DFT-r2SCAN gives Tl₃SbTe₃ (#198) a r2SCAN-calculated ε_inf of 13.87.

DFT-r2SCAN predicts that BiZn₆IO₈F₈ (#10) has a r2SCAN-calculated ε_inf of 3.66.

DFT-r2SCAN predicts that Ru₃SeS₅ (#19) has a r2SCAN-calculated ε_inf of 14.81.

DFT-r2SCAN predicts that Zn₂Be₃Si₅N₁₀ (#82) has a r2SCAN-calculated ε_inf of 4.55.

DFT-r2SCAN predicts that NaLaSe2 (C2/m) has a r2SCAN-calculated ε_inf of 5.64.

DFT-r2SCAN gives LaLuSe₃ (#63) a r2SCAN-calculated ε_inf of 7.56.

DFT-r2SCAN gives MgReCN (#186) a r2SCAN-calculated ε_inf of 12.20.

DFT-r2SCAN predicts that Ca₃MoO₆ (#14) has a r2SCAN-calculated ε_inf of 4.40.